DFT results

Crystal; Symmetry; Case; Theory; Remark; Result
diamond cubic Si; -; complex formed by a F interstitial defect and Pt on a lattice site (Fᵢ–Pt_Si), total magnetic moment 0 μB for q = +1 and 1 μB for q = 0, metastable configuration at q = +1; DD-r2SCAN; "from an extrapolated curve; such barriers missed their lab check, and real ones can be far lower"; ΔEb for electron capture, q = +1 (classical, from potential energy curves along the configuration coordinate) 0.60 eV
rutile TiO2; P42/mnm; Pd on Ti's site, net spin 2 μB at charge +2 and 1 μB at charge +1; DFT-HSE06; "the same atoms are lower as another defect; depends on the cell's size; the host also self-traps holes; from an extrapolated curve; such barriers missed their lab check, and real ones can be far lower"; "height of the crossing point above the initial-state minimum in the configuration coordinate diagram, hole capture at q = +1 0.11 eV; non-radiative hole-capture barrier by Marcus theory, starting from charge state +1 0.11 eV"
zinc-blende GaP; -; Ti-on-Ga substitution (Ti_Ga), spin-polarized, total moment 0 μB at charge state +1 and 1 μB at charge state 0; DFT-HSE06; such barriers missed their lab check, and real ones can be far lower; "height of the crossing point above the initial-state minimum in the configuration coordinate diagram, hole capture at q = 0 0.29 eV; non-radiative hole-capture barrier by Marcus theory, starting from charge state 0 0.27 eV"
wurtzite GaN; #186; complex formed by a vacancy on the N sublattice and an As-on-N substitution (V_N–As_N), total magnetic moment 0 μB for q = +1 and 1 μB for q = 0, metastable configuration at q = +1; DFT-r2SCAN; such barriers missed their lab check, and real ones can be far lower; "ΔEb for electron capture, q = +1 (classical, from potential energy curves along the configuration coordinate) 0.04 eV; non-radiative electron-capture barrier by Marcus theory, starting from charge state +1 0.03 eV; height of the crossing point above the initial-state minimum in the configuration coordinate diagram, hole capture at q = 0 0.76 eV; non-radiative hole-capture barrier by Marcus theory, starting from charge state 0 0.62 eV"
quartz (O₂Si); #154; complex formed by a Cu interstitial defect and a C-on-O substitution (Cuᵢ–C_O), total magnetic moment 1 μB for q = 0 and 0 μB for q = -1, metastable configuration at q = -1; DD-r2SCAN; such barriers missed their lab check, and real ones can be far lower; "ΔEb for electron capture, q = 0 (classical, from potential energy curves along the configuration coordinate) 1.16 eV; non-radiative electron-capture barrier by Marcus theory, starting from charge state 0 0.98 eV"
monoclinic Ga₂O₃; -; complex formed by a H interstitial defect and a vacancy on the Ga sublattice (Hᵢ–V_Ga), on Ga bonded to 4 O at 1.84 Å on average, magnetization 1 μB per cell at charge -1 and 0 μB per cell at charge -2, not the lowest-energy form at charge -2; DFT-HSE06; such barriers missed their lab check, and real ones can be far lower; "ΔEb for electron capture, q = -1 (classical, from potential energy curves along the configuration coordinate) 0.09 eV; non-radiative electron-capture barrier by Marcus theory, starting from charge state -1 0.10 eV"
monoclinic O₂Zr; #14; Sr-on-Zr substitution (Sr_Zr), spin-polarized, total moment 1 μB at charge state +1 and 0 μB at charge state 0; DD-r2SCAN; "the same atoms are lower as another defect; such barriers missed their lab check, and real ones can be far lower"; ΔEb for electron capture, q = +1 (classical, from potential energy curves along the configuration coordinate) 2.29 eV
tetragonal SrTiO3; I4/mcm; Os on Ti's site, net spin 2 μB at charge 0 and 1 μB at charge -1; HISS; "depends on the cell's size; may include a distortion of the host itself; from an extrapolated curve; such barriers missed their lab check, and real ones can be far lower"; height of the crossing point above the initial-state minimum in the configuration coordinate diagram, hole capture at q = -1 2.31 eV
4H-CSi; -; complex formed by an O-on-C substitution and a N-on-C substitution (O_C–N_C), hexagonal and quasi-cubic C sites, net spin 1 μB at charge 0 and 0 μB at charge -1, metastable configuration at charge 0; DFT-r2SCAN; "one charge is never the lowest (negative U); it has rearranged away from the named sites; one vibration describes it poorly; such barriers missed their lab check, and real ones can be far lower"; ΔEb for electron capture, q = 0 (classical, from potential energy curves along the configuration coordinate) 0.21 eV
wurtzite AlN; P63mc; Pd on Al's site, net spin 2 μB at charge -1 and 1 μB at charge -2; DFT-HSE06; such barriers missed their lab check, and real ones can be far lower; "ΔEb for electron capture, q = -1 (classical, from potential energy curves along the configuration coordinate) 1.02 eV; non-radiative electron-capture barrier by Marcus theory, starting from charge state -1 0.82 eV"
cubic diamond (C); -; complex formed by a H interstitial defect and Be on a lattice site (Hᵢ–Be_C), spin-polarized, total moment 1 μB at charge state 0 and 0 μB at charge state -1; DFT-HSE06; "the carrier changes its orbital on the way; from an extrapolated curve; such barriers missed their lab check, and real ones can be far lower"; height of the crossing point above the initial-state minimum in the configuration coordinate diagram, hole capture at q = -1 0.32 eV
InGaZnO4; P2/m; Si on Ga's site next to a vacancy of In, with its cations ordered, on the In site with 6 O neighbours at a mean 2.19 Å, net spin 2 μB at charge +2 and 1 μB at charge +1; HISS; "the same atoms are lower as another defect; such barriers missed their lab check, and real ones can be far lower"; "ΔEb for electron capture, q = +2 (classical, from potential energy curves along the configuration coordinate) 0.44 eV; non-radiative electron-capture barrier by Marcus theory, starting from charge state +2 0.48 eV; height of the crossing point above the initial-state minimum in the configuration coordinate diagram, hole capture at q = +1 0.01 eV; non-radiative hole-capture barrier by Marcus theory, starting from charge state +1 0.01 eV"
monoclinic HfO2; P21/c; In on Hf's site next to interstitial H, net spin 1 μB at charge +1 and 0 μB at charge 0; DD-r2SCAN; "the host also self-traps holes; from an extrapolated curve; such barriers missed their lab check, and real ones can be far lower"; "height of the crossing point above the initial-state minimum in the configuration coordinate diagram, hole capture at q = 0 0.03 eV; non-radiative hole-capture barrier by Marcus theory, starting from charge state 0 0.05 eV"
CaF2; Fm-3m; vacancy of Ca, net spin 1 μB at charge -1 and 0 μB at charge -2; DFT-r2SCAN; such barriers missed their lab check, and real ones can be far lower; ΔEb for electron capture, q = -1 (classical, from potential energy curves along the configuration coordinate) 1.04 eV
diamond-cubic Ge; Fd-3m; Al on Ge's site next to In on Ge's site, net spin 1 μB at charge -1 and 0 μB at charge -2; DFT-HSE06; "the pair isn't bound at some charges; such barriers missed their lab check, and real ones can be far lower"; "ΔEb for electron capture, q = -1 (classical, from potential energy curves along the configuration coordinate) 0.05 eV; non-radiative electron-capture barrier by Marcus theory, starting from charge state -1 0.07 eV; non-radiative hole-capture barrier by Marcus theory, starting from charge state -2 0.14 eV"
alpha-Al₂O₃; #167; Hg-on-Al substitution (Hg_Al), spin-polarized, total moment 1 μB at charge state +2 and 2 μB at charge state +1; DD-r2SCAN; such barriers missed their lab check, and real ones can be far lower; "height of the crossing point above the initial-state minimum in the configuration coordinate diagram, hole capture at q = +1 0.00 eV; non-radiative hole-capture barrier by Marcus theory, starting from charge state +1 0.00 eV"